PBE predicts that nickeline (NiAs) (space group P63/mmc) (remark: doubtful) has a mean carrier speed at the Fermi energy of 5.221 10⁵ m/s.
PBE gives hcp rhenium (remark: doubtful) a mean carrier speed at the Fermi energy of 5.004 10⁵ m/s.
LDA gives the Cu-Sn compound CuSn3 (space group P4/mmm, #123) (remark: doubtful) a mean carrier speed at the Fermi energy of 10.84 10⁵ m/s.
PBEsol gives the Y-Ga compound YGa2 (space group P6/mmm, #191) (biaxial ε∥ = -0.75%, (11-20) plane) a mean carrier speed at the Fermi energy of 6.337 10⁵ m/s, an unscreened plasma energy averaged over polarisation directions of 4.892 eV, a ρ0λ averaged over transport directions of 14.31 10⁻¹⁶ Ω m², an elastic strain energy of 1.204 meV atom⁻¹ and a mean in-plane normal stress in the tension-positive convention of -1.258 GPa.
r2SCAN+SOC gives hcp La (space group P63/mmc) (at 2 GPa) (remark: doubtful) a mean carrier speed at the Fermi energy of 3.434 10⁵ m/s.
PBEsol predicts that the Au-Cu-In compound Au2CuIn (space group P3m1, #156) has a mean carrier speed at the Fermi energy of 9.682 10⁵ m/s, a G_Hill of 20.42 GPa, an isotropic Young's modulus in the Voigt–Reuss–Hill (VRH) scheme of 58.02 GPa, an elastic stiffness constant C11 of 129.0 GPa, an elastic stiffness constant C12 of 108.8 GPa and an elastic stiffness constant C13 of 115.8 GPa.
PBE gives cubic rhenium(VI) oxide (space group Pm-3m, #221) (biaxial ε∥ = +1.2%, (001) plane) a mean carrier speed at the Fermi energy of 8.541 10⁵ m/s, an elastic strain energy of 8.044 meV atom⁻¹ and a mean in-plane normal stress in the tension-positive convention of 7.603 GPa.
PBEsol predicts that dicobalt phosphide (space group Fm-3m, #225) has a mean carrier speed at the Fermi energy of 4.983 10⁵ m/s, a G_Hill of 117.3 GPa, an isotropic Young's modulus in the Voigt–Reuss–Hill (VRH) scheme of 304.1 GPa, an elastic stiffness constant C11 of 468.2 GPa, an elastic stiffness constant C12 of 137.8 GPa and an elastic stiffness constant C44 of 93.09 GPa.
MS2 predicts that AgMo (space group P4/nmm) (remark: doubtful) has a mean carrier speed at the Fermi energy of 4.278 10⁵ m/s.
r2SCAN gives the Ru-Cu-Al compound RuCu2Al (space group F-43m, #216) (in the NiCu2Al lattice) a mean carrier speed at the Fermi energy of 5.828 10⁵ m/s, an unscreened plasma energy averaged over polarisation directions of 5.075 eV and a ρ0λ averaged over transport directions of 12.77 10⁻¹⁶ Ω m².
PBEsol predicts that D022 VAl3 (space group I4/mmm) (-1.6% uniaxial strain along [110]) has a mean carrier speed at the Fermi energy of 2.165 10⁵ m/s, an elastic strain energy of 3.613 meV atom⁻¹ and a longitudinal stress in uniaxial tension (+) or compression (−) of -5.157 GPa.
PBEsol predicts that NiAl3 (space group P-6m2) (remark: doubtful) has a mean carrier speed at the Fermi energy of 5.794 10⁵ m/s.
PBE predicts that B2 RuZr (space group Pm-3m, #221) (biaxial ε∥ = +3%, (001) plane) (remark: doubtful) has a mean carrier speed at the Fermi energy of 5.223 10⁵ m/s.
r2SCAN gives L12 zirconium trialuminide (space group Pm-3m, #221) (remark: doubtful) a mean carrier speed at the Fermi energy of 7.545 10⁵ m/s.
LDA predicts that CrB-type calcium monosilicide (remark: doubtful) has a mean carrier speed at the Fermi energy of 3.405 10⁵ m/s.
r2SCAN predicts that the Ag-Au compound AgAu (space group P3m1, #156) (remark: doubtful) has a mean carrier speed at the Fermi energy of 13.60 10⁵ m/s.
PBE predicts that Cu3Au-type Pb3Na (remark: doubtful) has a mean carrier speed at the Fermi energy of 5.732 10⁵ m/s.
PBEsol gives B2 CuPd a mean carrier speed at the Fermi energy of 3.714 10⁵ m/s, an unscreened plasma energy averaged over polarisation directions of 5.966 eV and a ρ0λ averaged over transport directions of 8.585 10⁻¹⁶ Ω m².
revPBE gives the La-In compound LaIn3 (space group Pm-3m, #221) (under uniaxial strain of +3% in the [110] direction) (remark: doubtful) a mean carrier speed at the Fermi energy of 5.690 10⁵ m/s.
PBEsol predicts that anti-CdI2-type ditantalum carbide (under 3 GPa pressure) (remark: doubtful) has a mean carrier speed at the Fermi energy of 4.091 10⁵ m/s.
r2SCAN predicts that L11 CuPt (under uniaxial strain of +4.5% in the [0001] direction) has a mean carrier speed at the Fermi energy of 8.585 10⁵ m/s, an elastic strain energy of 20.85 meV atom⁻¹ and a longitudinal stress in uniaxial tension (+) or compression (−) of 10.37 GPa.
PBEsol+SOC predicts that L12 PbPd3 has a mean carrier speed at the Fermi energy of 1.975 10⁵ m/s.
PBEsol gives titanium germanide (TiGe) (space group P6_3/mmc, #194) (remark: doubtful) a mean carrier speed at the Fermi energy of 3.199 10⁵ m/s.
PBE predicts that the Ti-Co-Cu compound TiCoCu2 (space group P4mm, #99) has a mean carrier speed at the Fermi energy of 2.709 10⁵ m/s.